Simulation summary

A Ge–N defect pair (Ge$_{Al}$–N$_{O}$) in alpha-Al$_2$O$_3$ (charge -1, spin 1/2, about C1 symmetry, nucleus: O with 3 Al at 1.79 to 1.91 Å, 2.39 Å from the atom with the most spin) was studied in DD-PBE0 on HSE06 geometries (remark: this charge is never the stable one), where its Fermi contact hyperfine coupling a$_{iso}$ of ¹⁷O equals -85.8 MHz, its anisotropic ¹⁷O hyperfine coupling constant b (A∥ = a + 2b) equals -14.2 MHz, its ¹⁷O quadrupolar coupling constant C$_Q$ equals 2.78 MHz and its integrated spin magnetization in the atom's Voronoi volume equals 0.096 electrons. Au on Zr's site in monoclinic ZrO2 (P21/c) (charge -2, spin 1/2, about C1 symmetry, nucleus: O with 2 Zr at 2.00 to 2.09 Å and 1 Au at 2.08 Å, 2.08 Å from the atom with the most spin) was studied in DD-PBE0 on HSE06 geometries, where its Fermi contact hyperfine coupling a$_{iso}$ of ¹⁷O equals -70.5 MHz, its anisotropic ¹⁷O hyperfine coupling constant b (A∥ = a + 2b) equals -17.7 MHz, its ¹⁷O quadrupolar coupling constant C$_Q$ equals -3.66 MHz and its integrated spin magnetization in the atom's Voronoi volume equals 0.110 electrons. Within PBEsol on HSE06 geometries, a La–La defect pair (La$_{Hf}$–La$_{Hf}$) in polar orthorhombic HfO$_2$ (Pca2$_1$) (charge -1, spin 1/2, about C1 symmetry, nucleus: O with 3 Hf at 2.13 to 2.23 Å and 1 O at 2.25 Å, with the most spin) (remark: this charge is never the stable one; the defect's images may have set the spin's place; the electron may be partly the host's own) is found to have a Fermi contact hyperfine coupling a$_{iso}$ of ¹⁷O of -35.3 MHz, an anisotropic ¹⁷O hyperfine coupling constant b (A∥ = a + 2b) of -69.1 MHz, a ¹⁷O quadrupolar coupling constant C$_Q$ of -5.94 MHz and an integrated spin magnetization in the atom's Voronoi volume of 0.443 electrons. Within r2SCAN on HSE06 geometries, a Co-on-Ti substitution (Co$_{Ti}$) in rutile TiO$_2$ (P4$_2$/mnm) (charge 0, spin 1/2, about C1 symmetry, nucleus: O with 3 Ti at 1.94 to 1.96 Å, 4.05 Å from the atom with the most spin) (remark: a lower, rearranged state exists; in a test radical the isotropic part was over 25% off the all-electron value) is found to have a Fermi contact hyperfine coupling a$_{iso}$ of ¹⁷O of -0.77 MHz and an anisotropic ¹⁷O hyperfine coupling constant b (A∥ = a + 2b) of -0.91 MHz. Within r2SCAN on HSE06 geometries, a N–Si defect pair (N$_{O}$–Si$_{Hf}$) in hafnon (HfSiO$_4$) (charge 0, spin 1/2, about Cs symmetry, nucleus: O with 1 Si at 1.63 Å and 2 Hf at 2.11 to 2.27 Å, 2.92 Å from the atom with the most spin, mean of 2 alike) (remark: in a test radical the isotropic part was over 25% off the all-electron value) is found to have a Fermi contact hyperfine coupling a$_{iso}$ of ¹⁷O of -5.32 MHz and an anisotropic ¹⁷O hyperfine coupling constant b (A∥ = a + 2b) of -2.94 MHz. Cd on Mg's site in MgO (Fm-3m) (charge +1, spin 1/2, about D2h symmetry, nucleus: O with 5 Mg at 2.12 to 2.16 Å and 1 Cd at 2.14 Å, with the most spin, mean of 2 alike) was studied in DD-PBE0 on HSE06 geometries, where its Fermi contact hyperfine coupling a$_{iso}$ of ¹⁷O equals -31.8 MHz, its anisotropic ¹⁷O hyperfine coupling constant b (A∥ = a + 2b) equals -39.5 MHz, its ¹⁷O quadrupolar coupling constant C$_Q$ equals -6.09 MHz and its integrated spin magnetization in the atom's Voronoi volume equals 0.236 electrons. Within DD-PBE0 on HSE06 geometries, a W-on-Hf substitution (W$_{Hf}$) in hafnium zirconium oxide (HfZrO$_4$) (Pc) (polar orthorhombic phase, Hf and Zr in alternate (001) planes, charge 0, spin 1, about C1 symmetry, nucleus: O with 1 W at 2.09 Å, 2 Zr at 2.16 to 2.27 Å and 1 Hf at 2.23 Å, 2.09 Å from the atom with the most spin) is found to have a Fermi contact hyperfine coupling a$_{iso}$ of ¹⁷O of 1.06 MHz, an anisotropic ¹⁷O hyperfine coupling constant b (A∥ = a + 2b) of 1.97 MHz, a ¹⁷O quadrupolar coupling constant C$_Q$ of 1.55 MHz and an integrated spin magnetization in the atom's Voronoi volume of 0.063 electrons. Within DFT-HSE06, Ga on Si's site next to Mg on Si's site in alpha-quartz SiO2 (P3221) (charge 0, spin 1/2, about C1 symmetry, nucleus: O with 1 O at 1.33 Å and 1 Si at 1.72 Å, 1.33 Å from the atom with the most spin) is found to have a Fermi contact hyperfine coupling a$_{iso}$ of ¹⁷O of -30.8 MHz, an anisotropic ¹⁷O hyperfine coupling constant b (A∥ = a + 2b) of -59.4 MHz, a ¹⁷O quadrupolar coupling constant C$_Q$ of -13.7 MHz, an asymmetry parameter of the electric-field-gradient (EFG) tensor of 0.31, an integrated spin magnetization in the atom's Voronoi volume of 0.317 electrons and a s-projected spin magnetization within the atom's PAW sphere of 0.005 electrons. Within DD-PBE0 on HSE06 geometries, Ge on Y's site next to N on O's site in cubic Y2O3 (Ia-3) (charge +1, spin 1/2, on the Y site with 6 O at a mean 2.28 Å, about C1 symmetry, nucleus: O with 1 Ge at 1.83 Å and 3 Y at 2.38 to 2.48 Å, 2.84 Å from the atom with the most spin) is found to have a Fermi contact hyperfine coupling a$_{iso}$ of ¹⁷O of -5.56 MHz, an anisotropic ¹⁷O hyperfine coupling constant b (A∥ = a + 2b) of -3.73 MHz, a ¹⁷O quadrupolar coupling constant C$_Q$ of -5.02 MHz and an integrated spin magnetization in the atom's Voronoi volume of 0.019 electrons.